| formula | space group | case | functional | remark | κ_lat perpendicular to c at 300 K [W/(m·K)] | κ_L ∥ c at 300 K [W/(m·K)] |
|---|---|---|---|---|---|---|
| 4H-SiC | #186 | aluminum on the carbon site, polytype 4H, site C_h, q = -1, N_def = 1E20 cm^-3, carrier scattering excluded | PBEsol (partly with r2SCAN force constants) + T-matrix and Boltzmann transport | the same calculation in r2SCAN missed its lab check on dopants that give free carriers; the defect's scattering is probably a little low; from a small supercell, whose images affect the defect strongly | 189 | 174 |